First-principles data

We ran HSE06 on N_O-Va_La in hexagonal lanthana (charge +1, spin 1/2, on the O site with 4 La at a mean 2.39 Å, about C1 symmetry, nucleus: La with 7 O at 2.35 to 2.61 Å and 1 N at 2.96 Å, 2.96 Å from the atom with the most spin) (remark: the isotropic part lacks core polarization) and found that its smallest-magnitude principal value of the HFC tensor A(¹³⁹La) is 22.4 MHz, its ¹³⁹La A-tensor principal component (intermediate in magnitude) is 24.9 MHz and its largest-magnitude principal value of the HFC tensor A(¹³⁹La) is 28.8 MHz.